{"formula": "wurtzite AlN", "sg": "P6₃mc, #186", "case": "Ca-O pair (Ca_{Al}–O_{N}), charge +1, spin 1/2, about C1 symmetry, nucleus: Al with 4 N at 1.86 to 1.94 Å, 1.94 Å from the atom with the most spin", "xc": "DD-PBE0 on HSE06 geometries", "quadrupole coupling eQVzz/h of ²⁷Al [MHz]": 9.25, "net spin on the atom (in its Voronoi cell) [electrons]": -0.001}
{"formula": "θ-Al₂O₃", "sg": "C2/m, #12", "case": "vacancy-vacancy pair (V_{O}–V_{O}), charge -1, spin 1/2, on the O site with 3 Al at a mean 1.83 Å and the O site with 3 Al at a mean 1.79 Å, about C1 symmetry, nucleus: Al with 4 O at 1.89 to 2.07 Å, with the most spin", "xc": "PBEsol on HSE06 geometries", "quadrupole coupling eQVzz/h of ²⁷Al [MHz]": -8.11, "net spin on the atom (in its Voronoi cell) [electrons]": 0.194}
{"formula": "hexagonal La₂O₃", "case": "Al-O pair (Al_{La}–Oᵢ), charge +1, spin 1/2, about C1 symmetry, nucleus: Al with 4 O at 1.80 to 1.84 Å, part of the defect, 2.33 Å from the atom with the most spin", "xc": "r2SCAN on HSE06 geometries", "quadrupole coupling eQVzz/h of ²⁷Al [MHz]": 8.32, "net spin on the atom (in its Voronoi cell) [electrons]": -0.006}
{"formula": "argutite (GeO₂)", "case": "Al-Si pair (Al_{Ge}–Si_{Ge}), charge 0, spin 1/2, about Cs symmetry, nucleus: Al with 6 O at 1.84 to 2.01 Å, part of the defect, 2.01 Å from the atom with the most spin", "xc": "r2SCAN on HSE06 geometries", "quadrupole coupling eQVzz/h of ²⁷Al [MHz]": -4.12, "net spin on the atom (in its Voronoi cell) [electrons]": -0.006}